{"formula": "intermetallic NbCoAl", "sg": "Amm2", "xc": "DFT-r2SCAN", "worst-axis resistivity scaling figure of merit ρ0 × λ [×10⁻¹⁶ Ω m²]": 45.4}
{"formula": "intermetallic Y4PtAg3", "sg": "P4/mmm", "xc": "DFT-r2SCAN", "worst-axis resistivity scaling figure of merit ρ0 × λ [×10⁻¹⁶ Ω m²]": 14.2}
{"formula": "intermetallic La2Ni4Ga3", "sg": "Cmce", "xc": "DFT-r2SCAN", "worst-axis resistivity scaling figure of merit ρ0 × λ [×10⁻¹⁶ Ω m²]": 23.4}
{"formula": "NiPd2Cu", "sg": "P4/mmm", "xc": "DFT-r2SCAN", "worst-axis resistivity scaling figure of merit ρ0 × λ [×10⁻¹⁶ Ω m²]": 8.37, "degree of transport spin polarisation [%]": 27}
{"formula": "Hf2CuGa", "sg": "Amm2", "xc": "DFT-r2SCAN", "worst-axis resistivity scaling figure of merit ρ0 × λ [×10⁻¹⁶ Ω m²]": 18.9}
{"formula": "intermetallic Ti2PtCu3", "sg": "Fddd", "xc": "DFT-r2SCAN", "worst-axis resistivity scaling figure of merit ρ0 × λ [×10⁻¹⁶ Ω m²]": 33.8}
{"formula": "intermetallic Sr2Pt5Au5", "sg": "Pmmm", "xc": "DFT-r2SCAN", "worst-axis resistivity scaling figure of merit ρ0 × λ [×10⁻¹⁶ Ω m²]": 23.6}
{"formula": "silver palladium telluride AgPd3Te6", "sg": "R3", "xc": "r2SCAN+rVV10", "worst-axis resistivity scaling figure of merit ρ0 × λ [×10⁻¹⁶ Ω m²]": 26.3}
{"formula": "W6MoCr", "sg": "Cmmm", "xc": "DFT-r2SCAN", "worst-axis resistivity scaling figure of merit ρ0 × λ [×10⁻¹⁶ Ω m²]": 11.3, "degree of transport spin polarisation [%]": -35}
{"formula": "titanium copper silicide TiCuSi2", "sg": "I4/mmm", "xc": "DFT-r2SCAN", "worst-axis resistivity scaling figure of merit ρ0 × λ [×10⁻¹⁶ Ω m²]": 23.5}
{"formula": "intermetallic La4ZnIn2", "sg": "R-3m", "xc": "DFT-r2SCAN", "worst-axis resistivity scaling figure of merit ρ0 × λ [×10⁻¹⁶ Ω m²]": 66.1}
{"formula": "RhSn4", "sg": "I41/acd", "xc": "DFT-r2SCAN", "worst-axis resistivity scaling figure of merit ρ0 × λ [×10⁻¹⁶ Ω m²]": 28.1}